Computed values

When PbRh2O4 (Pmmn) is calculated with r²SCAN, the crystal density is 8.27 g/cm³ and the E_coh is 4.55 eV atom⁻¹. When Sn4GeSiSe3S5 (P1) is calculated with r2SCAN+rVV10, the crystal density is 4.50 g/cm³ and the E_coh is 3.79 eV atom⁻¹. We ran r²SCAN on LiNi2P2 (I4/mmm) and found that its crystal density is 4.85 g/cm³, its ΔE vs. competing phases is -10 meV atom⁻¹, its E_coh is 4.18 eV atom⁻¹ and its N(E_F) is 0.48 per eV per atom. When ScGa(BO3)2 (R-3) is calculated with r²SCAN, the crystal density is 4.16 g/cm³, the ΔE vs. competing phases is 0 meV atom⁻¹ and the E_coh is 6.44 eV atom⁻¹. When Ti6Ge2N9 (P-3m1) is calculated with r²SCAN, the crystal density is 5.23 g/cm³, the ΔE vs. competing phases is 45 meV atom⁻¹, the E_coh is 6.04 eV atom⁻¹ and the N(E_F) is 0.28 per eV per atom. We ran r²SCAN on ZnGaAlO4 (Imma) and found that its crystal density is 5.44 g/cm³, its ΔE vs. competing phases is 8 meV atom⁻¹ and its E_coh is 5.20 eV atom⁻¹. When PdB5P7O26 (P2) is calculated with r²SCAN, the crystal density is 2.98 g/cm³, the ΔE vs. competing phases is 47 meV atom⁻¹ and the E_coh is 5.69 eV atom⁻¹. When Sr2GeI2 (P2_1/m) is calculated with r2SCAN+rVV10, the crystal density is 4.60 g/cm³, the ΔE vs. competing phases is 3 meV atom⁻¹ and the E_coh is 3.63 eV atom⁻¹. When Ag2NOF7 (P21) is calculated with r2SCAN+rVV10, the crystal density is 4.34 g/cm³, the ΔE vs. competing phases is 6 meV atom⁻¹ and the E_coh is 2.85 eV atom⁻¹. When MoRe3B4 (P-3m1) is calculated with r²SCAN, the crystal density is 13.63 g/cm³, the ΔE vs. competing phases is 93 meV atom⁻¹, the E_coh is 6.94 eV atom⁻¹ and the N(E_F) is 0.38 per eV per atom. We ran r2SCAN+rVV10 on BiSiSe2 (R-3m) and found that its crystal density is 6.73 g/cm³, its ΔE vs. competing phases is 252 meV atom⁻¹, its E_coh is 3.34 eV atom⁻¹ and its N(E_F) is 0.32 per eV per atom. We ran r²SCAN on IrPt (R-3m) and found that its crystal density is 21.80 g/cm³, its ΔE vs. competing phases is 25 meV atom⁻¹, its E_coh is 6.38 eV atom⁻¹ and its N(E_F) is 1.24 per eV per atom. We ran r²SCAN on BeAl10O16 (R3m) and found that its crystal density is 3.72 g/cm³ and its E_coh is 6.41 eV atom⁻¹. We ran r2SCAN+rVV10 on Ga3Ge2As3H4Cl4 (P3m1) and found that its crystal density is 3.50 g/cm³, its ΔE vs. competing phases is 48 meV atom⁻¹ and its E_coh is 3.06 eV atom⁻¹. When SmPd5Ag4 (Cmmm) is calculated with r²SCAN, the crystal density is 10.89 g/cm³, the ΔE vs. competing phases is 17 meV atom⁻¹ and the N(E_F) is 0.23 per eV per atom. We ran r2SCAN+U on Ac3BiFe4O12 (R3) and found that its crystal density is 8.59 g/cm³ and its ΔE vs. competing phases is 17 meV atom⁻¹.